Computed values

With PET-OMat-S (machine-learned potential), we obtain for C1 N2 Ta2 W1 (space group Pm, #6) a B0 of 311 GPa.
Calculations on Al1 Cl3 (space group C2/m, #12) (-2% biaxial strain in the (001) plane) with PBEsol+D3 yield an E_strained − E_unstrained of 6.931 meV per atom and a mean biaxial stress (tension positive) of -2.233 GPa.
Calculations on a sheet of Ni1 S4 Ta2 with GGA-PBE yield an E_vac − EF of 5.66 eV.
Calculations on SnGeTe2 (space group Pmn21) with DFT-LDA yield a D(E) averaged from about 0.2 eV below to about 0.2 eV above EF of 0.077 states/eV per atom.
Calculations on Co3 Fe1 Mn1 Pt3 (space group Pmmm, #47) with r²SCAN+rVV10 yield a total magnetic moment per atom of 1.61 Bohr magnetons per atom.
Calculations on ordered Zr0.25Ti0.75Si (space group Cmc2_1, #36) with PET-OMat-S (machine-learned potential) yield a B0 of 142 GPa.
With GGA-PBE, we obtain for O6 Pb1 Sr2 Ti1 (space group P4/mmm, #123) a volume of 14.0 A^3/atom.
With SevenNet-0 (machine-learned potential), we obtain for ordered GaP0.375As0.25Sb0.375 (space group Pm, #6) a volume of 24.5 A^3/atom.
With PET-OMat-S+D3(BJ) (machine-learned potential), we obtain for anatase TiO2 (space group I4_1/amd, #141) a lowest ω_opt(Γ) (< 0 if imaginary) of 114.9 cm^-1.
With PET-MAD-S 1.6 (machine-learned potential), we obtain for ordered KGeP0.5Sb0.5 (space group P3m1, #156) a VRH shear modulus G of 18.73 GPa, a VRH-averaged elastic modulus E of 47.14 GPa, a C11 of 64.63 GPa, a C12 of 22.77 GPa, a C13 of 19.47 GPa and a C33 of 45.12 GPa.
Calculations on TaTiO4 (space group Pmmm) with GGA-PBEsol (remark: doubtful) yield a volume of 11.1 A^3/atom.
With SevenNet-0 (machine-learned potential), we obtain for wurtzite CdS (space group P6_3mc, #186) a B0 of 52 GPa. Measurements on it find a bulk modulus of 62.7 GPa (wurtzite).
With GGA-PBE, we obtain for ordered LiTa0.5Nb0.5O3 (space group R3, #146) (+1% biaxial strain in the (0001) plane) a volume of 11.7 A^3/atom.
Calculations on BaPbTi2O6 (space group P4/mmm) (-0.75% biaxial strain in the (001) plane) with GGA-PBEsol yield a computed smallest direct gap of 1.959 eV.
With GGA-PBE, we obtain for Co2 Si2 Ti1 V1 (space group Pmc2_1, #26) (+2.4% uniaxial strain along [001]) a D(E) averaged from about 0.4 eV below to about 0.4 eV above EF of 0.781 states/eV per atom, an E_strained − E_unstrained of 4.917 meV per atom and an axial stress under uniaxial loading (tensile positive) of 5.292 GPa.
With GGA-PBE, we obtain for N2 O1 Si1 Zr1 (space group Cc, #9) a computed smallest direct gap of 3.395 eV.
With GGA-PBE, we obtain for cubic perovskite CsCaF3 (space group Pm-3m, #221) (+2% biaxial strain in the (001) plane) (remark: doubtful) a hole effective mass (harmonic mean over directions) of 3.695 m_0.
Calculations on Ag1 F2 H1 Li2 (space group P-3m1, #164) (-1.5% biaxial strain in the (0001) plane) with GGA-PBEsol yield an E_strained − E_unstrained of 2.352 meV per atom and a mean biaxial stress (tension positive) of -1.998 GPa.
With GGA-PBE, we obtain for N2 O2 W1 Y2 (space group P-6m2, #187) (at 2.5 GPa) a cell length a of 3.380 Å, a unit-cell edge length c of 9.589 Å, a ρ of 7.383 g cm⁻³, an average nearest-neighbor distance ⟨dNN⟩ of 2.158 Å and an average of the 5 shortest interatomic distances from the W site of 2.004 Å.
Calculations on As1 Nb1 (space group Fm-3m, #225) with SevenNet-l3i5 (machine-learned potential) yield a C11 of 399.4 GPa, a C12 of 29.13 GPa and a C44 of -3.39 GPa.
With PBE0, we obtain for wurtzite AlP (-2% uniaxial strain along [1-100]) a computed smallest direct gap of 3.973 eV. In the lab, unstrained AlP (phase not stated) shows a smallest direct gap of 3.62 eV (77 K).
Calculations on Mo3 N6 Nb2 Ti1 (space group P3m1, #156) (+2.25% shear strain between [11-20] and [1-100]) with GGA-PBEsol yield a D(E) averaged from about 0.4 eV below to about 0.4 eV above EF of 0.413 states/eV per atom, an E_strained − E_unstrained of 2.315 meV per atom and a tangential stress of 3.544 GPa.
With GGA-PBEsol, we obtain for Pd6AlBBi (space group P-6) (-1.2% uniaxial strain along [0001]) a D(E) averaged from about 0.2 eV below to about 0.2 eV above EF of 0.311 states/eV per atom, an E_strained − E_unstrained of 0.785 meV per atom and an axial stress under uniaxial loading (tensile positive) of -1.492 GPa.
Calculations on Ge1 Si5 (space group C2/m, #12) (-0.5% uniaxial strain along [001]) with PBE0 yield a computed smallest direct gap of 2.083 eV.
With r²SCAN, we obtain for Ge2SbAlSe5 (space group P3m1) a computed VBM–CBM gap of 0.39 eV.
With GGA-PBE, we obtain for Al1 Ga2 N3 (space group Cc, #9) (-3% biaxial strain in the (001) plane) a hole effective mass (harmonic mean over directions) of 0.503 m_0, an E_strained − E_unstrained of 29.56 meV per atom and a mean biaxial stress (tension positive) of -14.43 GPa.
With GGA-PBE, we obtain for As1 B1 In1 P1 (space group Pmm2, #25) a ρ of 4.955 g cm⁻³, an average nearest-neighbor distance ⟨dNN⟩ of 2.223 Å, a cell length a of 3.629 Å, a b-axis lattice constant of 3.736 Å, a unit-cell edge length c of 5.723 Å and an average of the 4 shortest interatomic distances from the B site of 2.138 Å.
Calculations on zinc blende BSb with DFT-LDA yield a B0 of 112 GPa.
Calculations on Cs4Si3Te3 (space group Fmm2) with r²SCAN yield an E_f of -0.48 eV atom⁻¹.
With GGA-PBEsol, we obtain for ordered Mo0.875W0.125 (space group Im-3m, #229) a cell length a of 6.264 Å, a ρ of 11.56 g cm⁻³ and an average nearest-neighbor distance ⟨dNN⟩ of 2.712 Å.
With MACE-MPA-0 (machine-learned potential), we obtain for Lu2CoIn3 (space group P63/mmc) an E_f of -0.23 eV atom⁻¹.
Calculations on L12 Fe3Pd (space group Pm-3m, #221) (no spin) with GGA-PBE yield a D(E) averaged from about 0.4 eV below to about 0.4 eV above EF of 2.001 states/eV per atom.